Calculated properties

compound	symmetry	system	theory	remark	result	lab value
tin in +0.6%-strained Al₁₆Ga₃₀In₂N₄₈	-	-	VASP (PBEsol, Makov-Payne)	-	depth of the (+/−) charge transition level -0.692 eV; U_eff 1.46 eV; optical ionisation energy 0.305 eV	-
Si: silicon with 2 Pt and 2 H added, in charge state −2, structure e179a9	-	-	r2SCAN	-	total energy change from the initial state -0.19 eV	-
Cs₄LiAlO₄	I4̄, tetragonal	-	PBE	-	calculated minimum direct band gap 1.32 eV	-
Pr₂SnO₂S₃	Pnma, orthorhombic	-	HSE06	-	volume per atom 20 Å³/atom	-
ZnTe–CdTe alloy (5% CdTe) doped with P to 10^19.85 cm⁻³ and grown at 1000 °C at anion share 0.4	-	-	VASP (PBEsol)	-	log₁₀ of the hole density in cm⁻³ 19.85; log10 of the compensating charge density in cm⁻³ 14.97; chemical potential excess over saturation -0.191 eV	-
GaHf₁₁N₁₂	P3̄m1, trigonal	-	r2SCAN	-	volumetric mass density 12.61 g/cm³; energy relative to competing phases 61 meV atom⁻¹; cohesive energy 7.20 eV/atom; electronic DOS g(EF) 0.13 per eV per atom	-
Na₂CdS₂	P4̄m2, tetragonal	-	HSE06	-	calculated band-gap energy 2.4 eV	-
ThTe₂I₂	C2/m, monoclinic	-	r²SCAN+rVV10	-	formation enthalpy -1.2 eV/atom	-
Cu: the Cu(111) surface with 3 O added, structure 5217e0	-	-	our DFT code (PBEsol)	-	total energy change from the initial state -2.06 eV	-
zircon-type scandium phosphate	I4₁/amd, tetragonal	-	r2SCAN	-	volumetric mass density 3.70 g/cm³; energy relative to competing phases -152 meV atom⁻¹; cohesive energy 6.28 eV/atom	density = 3.7 g/cm³ (tetragonal)
Ba2CoMnO6	C2/m	-	r²SCAN+U	-	largest atomic magnetic moment 2.55 μ_B; saturation magnetization 0.00 T; energy gain of the FM state over the most stable alternative spin configuration -19 meV per magnetic atom	-
In₂TiO₅ (indium titanate)	C2/m, monoclinic	-	r2SCAN	-	formation enthalpy -2.4 eV/atom	-
A-type CoSi₂ contact on silicon doped to 3 × 10²⁰ cm⁻³	-	-	PBE	-	ideal work of adhesion 2.58 J/m^2	-
hole-doped H/Ge₁Si₂/CH₃ (strain ε = +1.5%, p = 1.7×10¹³ cm⁻²)	-	-	Quantum ESPRESSO (PBE, charged gate)	-	electric-field-induced band gap shift 82 meV; capacitive effective thickness 1.67 nm	-
cation-first junction between In₂PAs and underlying AlGaSb₂ held at −1% strain	-	-	VASP (LAK)	positive if it keeps its carrier in the second material	ΔEv 0.616 eV; conduction-band offset ΔEc -0.477 eV	-
BaAuAs	P63/mmc	-	r²SCAN+rVV10	-	volumetric mass density 8.39 g/cm³; energy relative to competing phases -148 meV atom⁻¹; cohesive energy 4.11 eV/atom; electronic DOS g(EF) 0.03 per eV per atom	-
LuRu₂Si₂(001) surface	I4/mmm, tetragonal	-	r²SCAN+rVV10	-	surface formation energy 1.9 J/m^2	-
LiCrGeO₄	Pmc2₁, orthorhombic	-	r²SCAN+U	-	net spin moment 0.0 μ_B/atom	-
Pr2Co2Si2I	P-4m2	-	r2SCAN	-	formation enthalpy -0.9 eV/atom	-
BaRh(221) surface	Pm3̄m, cubic	-	PBE	-	surface formation energy 0.1 J/m^2	-
NiRhSb₂Te₂	P1̄, triclinic	-	PBEsol	-	volumetric mass density 8.29 g/cm³; electronic DOS g(EF) 0.42 per eV per atom	-
TiC on nitride planes Al·Al·Al·Al·Al·Al·Al·Al·Al·Al·Al·Al on GaN at −2.4% strain, In in channel plane 3	-	-	PBEsol	planes in order from the GaN	2DEG sheet density 14.1 10¹²/cm²; smallest out-of-plane buckling of a nitride atomic layer 0.60 Å; depth of the 2DEG 5.79 Å; energy spacing of the quantised sub-bands 1.16 eV	-
CsLa₈Sb₄	P4/mmm, tetragonal	spin-restricted	PBE	-	volumetric mass density 5.08 g/cm³; cohesive energy 4.13 eV/atom; electronic DOS g(EF) 1.03 per eV per atom	-
Ti₅Ga₂C₄	R3̄m, rhombohedral	-	r2SCAN	-	volumetric mass density 5.24 g/cm³; energy relative to competing phases 19 meV atom⁻¹; cohesive energy 6.26 eV/atom; electronic DOS g(EF) 0.30 per eV per atom	-